Simulation summary

compound	symmetry	functional	result
rhombohedral intermetallic Au2In3Sn	R3m	r²SCAN	DOS(EF) 0.34 per eV per atom
rhombohedral sodium thallium iodide NaTlI2	R-3m	r2SCAN with spin–orbit coupling	VB spin splitting 0.00 meV; valence-band linear Rashba/Dresselhaus spin-splitting coefficient 0.00 eV Å; spin-orbit-induced spin splitting in the conduction band 0.00 meV; spin-splitting strength α in the conduction band 0.00 eV Å
IrPtSi2	Pmc21	r²SCAN	Im ε_inter at ħω = 3 eV 15; Im ε_inter at ħω = 5 eV 14
Heusler InPd2Sc	Fm-3m	r²SCAN	electron occupation of the 3d subshell per scandium atom 1.7; occupied Sc 3d band center relative to the Fermi level -2.54 eV; electron occupation of the 4d subshell per palladium atom 9.3; occupied Pd 4d band center relative to the Fermi level -3.37 eV; electron occupation of the 5s subshell per indium atom 1.2; occupied In 5s band center relative to the Fermi level -6.27 eV
monoclinic Cd4SiSe6	Cc	r2SCAN+rVV10	valence-band hole effective mass at an angle of 4° to a 0.76 m_0; mh* along b 1.1 m_0; hole effective mass at 4° from the c* axis 2.6 m_0
rhombohedral cesium yttrium beryllium chloride CsYBe2Cl8	R-3	r2SCAN+rVV10	mean atomic volume 25.2 Å³/atom
orthorhombic intermetallic Mg5ZrPd6	Immm	r²SCAN	reflectance (λ = 450 nm) 54 %; reflectance (λ = 550 nm) 61 %; reflectance (λ = 633 nm) 62 %; reflectance (λ = 650 nm) 64 %
CdSiN2	Pna21	r2SCAN shifted to the HSE06 gap	refractive index n (λ → ∞) 2.21; optical dielectric constant 4.88; refractive index at a wavelength of 589 nm 2.27; static electronic birefringence 0.066; birefringence (λ = 589 nm) 0.078; constringence 26
orthorhombic intermetallic SrAu3	Pnma	r²SCAN	partial DOS of Sr 4d states at EF per eV and Sr atom 0.29; partial DOS of Au 5d states at EF per eV and Au atom 0.059
GaCr2N MAX phase	-	r²SCAN	electron occupation of the 3d subshell per chromium atom 4.8; occupied Cr 3d band center relative to the Fermi level -2.79 eV; electron occupation of the 4s subshell per gallium atom 1.1; occupied Ga 4s band center relative to the Fermi level -7.08 eV; electron occupation of the 4p subshell per gallium atom 2.3; occupied Ga 4p band center relative to the Fermi level -3.97 eV
monoclinic lutetium tungsten oxide Lu2WO6	C2/c	r²SCAN	mean atoms-in-molecules (AIM) basin volume for Lu 11.6 Å³; mean atoms-in-molecules (AIM) basin volume for W 9.4 Å³; mean atoms-in-molecules (AIM) basin volume for O 12.8 Å³
orthorhombic CdK2BrCl3	Immm	r2SCAN+rVV10	mean atoms-in-molecules (AIM) charge on K 0.89 e; mean atoms-in-molecules (AIM) charge on Cd 1.18 e; mean atoms-in-molecules (AIM) charge on Br -0.68 e; mean atoms-in-molecules (AIM) charge on Cl -0.76 e